Simulation summary

According to HSE06@PBE, a NaKSe(1 1 0) slab (F-43m, cubic) (10.3-Å-thick slab) has a conduction band minimum below the vacuum level of 1.75 eV.
According to HSE06@PBE, an Al3As2Sb(11-20) slab (P3m1, trigonal) (8.3-Å-thick slab) has a conduction band minimum below the vacuum level of 3.98 eV.
At the LDA level, a clinopyroxene MgGeO3(0 0 1) slab (C2/c, monoclinic) (7.6-Å-thick slab) (remark: doubtful: the cells may differ in a second way, such as a distortion that only some of them made, so their differences needn't come from the stated change) shows a conduction band minimum below the vacuum level of 5.07 eV.
At the LDA level, a ZnCdSSe(11-20) slab (P3m1, trigonal) (6.0-Å-thick slab) shows a conduction band minimum below the vacuum level of 3.81 eV.
According to PBEsol, the (11-20) surface of InScZnO4 (R3m) (8.5 Å film) has a conduction band minimum below the vacuum level of 3.50 eV.
According to PBE+D3, a sheet of Sb4Se3S3 (Pmn21) (1 layer) (remark: doubtful) has a conduction band minimum below the vacuum level of 4.28 eV.
At the HSE06@PBE level, a Sr3As4(0 1 0) slab (Fdd2, orthorhombic) (8.9-Å-thick slab) shows a conduction band minimum below the vacuum level of 2.39 eV.
At the r2SCAN level, an ordered Sc0.5Ga0.5N(11-20) slab (P3m1, trigonal) (5.0-Å-thick slab) shows a conduction band minimum below the vacuum level of 2.70 eV.